Simulation summary

r2SCAN predicts that Ca3Mg2As2S2 in C2/m, No. 12 has a calculated density of 3.05 g cm⁻³, an energy above the convex hull of competing phases of 137 meV per atom and a cohesive energy E_c of 3.96 eV per atom.

r2SCAN predicts that rutile niobium(IV) oxide in P42/mnm, No. 136 has a calculated density of 5.87 g cm⁻³, an energy above the convex hull of competing phases of 51 meV per atom, a cohesive energy E_c of 6.78 eV per atom and a D(E_F) of 0.48 per eV per atom. Measurements on it find a density of 5.9 g/cm³ (rutile type). Measurements on NbO2 (tetragonal, I41/a) find a cohesive energy of 6.9272 eV per atom (0 K).

r2SCAN predicts that Hf12Zr3CrC16 in Im-3m, No. 229 has a calculated density of 11.10 g cm⁻³, an energy above the convex hull of competing phases of 42 meV per atom, a cohesive energy E_c of 7.80 eV per atom and a D(E_F) of 0.20 per eV per atom.

r2SCAN+rVV10 predicts that ZrRuF8 in C2/c, No. 15 has a calculated density of 4.11 g cm⁻³, an energy above the convex hull of competing phases of 55 meV per atom and a cohesive energy E_c of 4.94 eV per atom.

r2SCAN gives Ca3TeSe2 in C2/m, No. 12 a calculated density of 3.98 g cm⁻³, an energy above the convex hull of competing phases of 23 meV per atom and a cohesive energy E_c of 4.43 eV per atom.

r2SCAN+U gives MnAuF3 in I4/mmm, No. 139 a calculated density of 6.18 g cm⁻³, an energy above the convex hull of competing phases of 301 meV per atom and a D(E_F) of 0.28 per eV per atom.

r2SCAN predicts that ZrW in R-3m, No. 166 has a calculated density of 11.81 g cm⁻³, an energy above the convex hull of competing phases of 91 meV per atom, a cohesive energy E_c of 6.84 eV per atom and a D(E_F) of 0.83 per eV per atom.

r2SCAN predicts that Hf5C4O in C2/m, No. 12 has a calculated density of 12.83 g cm⁻³, an energy above the convex hull of competing phases of 15 meV per atom, a cohesive energy E_c of 7.98 eV per atom and a D(E_F) of 0.22 per eV per atom.

r2SCAN gives CaIn3Ge4 in Im-3m a calculated density of 6.27 g cm⁻³, an energy above the convex hull of competing phases of 296 meV per atom, a cohesive energy E_c of 3.03 eV per atom and a D(E_F) of 0.44 per eV per atom.

r2SCAN+U predicts that LiNi3O4 in I41, No. 80 has a calculated density of 5.82 g cm⁻³ and an energy above the convex hull of competing phases of 24 meV per atom.

r2SCAN gives Cs2RuH8 in C2/c, No. 15 a calculated density of 3.66 g cm⁻³, an energy above the convex hull of competing phases of -57 meV per atom and a cohesive energy E_c of 2.66 eV per atom.

r2SCAN predicts that Sr3AlWN5 in C2/m, No. 12 has a calculated density of 5.47 g cm⁻³, an energy above the convex hull of competing phases of 44 meV per atom and a cohesive energy E_c of 5.32 eV per atom.

r2SCAN predicts that Ca3Zr4As3 in P4/nbm, No. 125 has a calculated density of 4.83 g cm⁻³, an energy above the convex hull of competing phases of 149 meV per atom, a cohesive energy E_c of 4.64 eV per atom and a D(E_F) of 0.56 per eV per atom.

r2SCAN predicts that NiBeB in Pnma, No. 62 has a calculated density of 5.63 g cm⁻³, an energy above the convex hull of competing phases of 169 meV per atom, a cohesive energy E_c of 5.03 eV per atom and a D(E_F) of 0.40 per eV per atom.

r2SCAN+rVV10 predicts that Rb9Pt2C4I5 in C2/m, No. 12 has a calculated density of 3.95 g cm⁻³, an energy above the convex hull of competing phases of 42 meV per atom and a cohesive energy E_c of 3.77 eV per atom.

r2SCAN predicts that In4B in R-3, No. 148 has a calculated density of 6.59 g cm⁻³, a cohesive energy E_c of 3.08 eV per atom and a D(E_F) of 0.31 per eV per atom.

r2SCAN+rVV10 predicts that ZrTa2O7 in P21/c, No. 14 has a calculated density of 9.38 g cm⁻³, an energy above the convex hull of competing phases of 3 meV per atom and a cohesive energy E_c of 7.59 eV per atom.

r2SCAN predicts that Cr4B in P4/mcc, No. 124 has a calculated density of 5.79 g cm⁻³, an energy above the convex hull of competing phases of 441 meV per atom, a cohesive energy E_c of 3.76 eV per atom and a D(E_F) of 0.36 per eV per atom. When Cr4B (Fddd) is measured, the density is 6.2 g/cm³.

r2SCAN+rVV10 predicts that dimolybdenum pentasulfide in P1, No. 1 has a calculated density of 4.33 g cm⁻³, an energy above the convex hull of competing phases of 14 meV per atom and a cohesive energy E_c of 4.75 eV per atom.

r2SCAN+rVV10 gives VSb2Te4 in R-3m, No. 166 a calculated density of 6.32 g cm⁻³ and a cohesive energy E_c of 3.17 eV per atom.

r2SCAN predicts that ZnNbN in Pm has a calculated density of 7.80 g cm⁻³, an energy above the convex hull of competing phases of 36 meV per atom, a cohesive energy E_c of 5.09 eV per atom and a D(E_F) of 0.15 per eV per atom.

r2SCAN gives Zr4VMn6Si in P-3m1, No. 164 a calculated density of 6.43 g cm⁻³, an energy above the convex hull of competing phases of 62 meV per atom, a cohesive energy E_c of 4.57 eV per atom and a D(E_F) of 0.63 per eV per atom.

r2SCAN predicts that LaCoAl4 in Pmma, No. 51 has a calculated density of 4.68 g cm⁻³, an energy above the convex hull of competing phases of -3 meV per atom, a cohesive energy E_c of 4.34 eV per atom and a D(E_F) of 0.20 per eV per atom. Experiment gives it a density of 4.61 g/cm³ (orthorhombic).

r2SCAN+rVV10 predicts that MoMnSb2 in P-3m1, No. 164 has a calculated density of 7.29 g cm⁻³, an energy above the convex hull of competing phases of 69 meV per atom, a cohesive energy E_c of 3.82 eV per atom and a D(E_F) of 0.36 per eV per atom.

r2SCAN gives BaMg2Sc2N4 in C2/m, No. 12 a calculated density of 4.20 g cm⁻³ and a cohesive energy E_c of 5.01 eV per atom.

r2SCAN predicts that HfWSi in Pnma, No. 62 has a calculated density of 13.17 g cm⁻³, an energy above the convex hull of competing phases of -35 meV per atom, a cohesive energy E_c of 7.02 eV per atom and a D(E_F) of 0.36 per eV per atom.

PBEsol gives Nb2PdSn2 in C2/m, No. 12 a calculated density of 9.10 g cm⁻³ and a D(E_F) of 0.60 per eV per atom.

r2SCAN+rVV10 predicts that C3Sb5As in Cmm2, No. 35 has a calculated density of 6.10 g cm⁻³, an energy above the convex hull of competing phases of 651 meV per atom and a cohesive energy E_c of 3.81 eV per atom.

r2SCAN+rVV10 predicts that Mn2VS4 in P21/m, No. 11 has a calculated density of 3.97 g cm⁻³, an energy above the convex hull of competing phases of 17 meV per atom, a cohesive energy E_c of 4.53 eV per atom and a D(E_F) of 0.17 per eV per atom.

r2SCAN+U gives CrMo2O6 in P21/c, No. 14 a calculated density of 5.76 g cm⁻³ and an energy above the convex hull of competing phases of 42 meV per atom.

r2SCAN+rVV10 gives Ni3GaAs3 in Pm, No. 6 a calculated density of 7.38 g cm⁻³, an energy above the convex hull of competing phases of 51 meV per atom, a cohesive energy E_c of 4.15 eV per atom and a D(E_F) of 0.42 per eV per atom.

r2SCAN gives Ba3SrCu2Se4 in P21, No. 4 a calculated density of 5.13 g cm⁻³, an energy above the convex hull of competing phases of 93 meV per atom, a cohesive energy E_c of 4.40 eV per atom and a D(E_F) of 0.06 per eV per atom.